Simulation summary

Ru2Ni (I4/mmm) by PET-OMat-S (machine-learned potential) → formation energy 0.1 eV per atom
Bi2CaIn4 (C2/m) by DFT-HSE06 → formation energy -0.2 eV per atom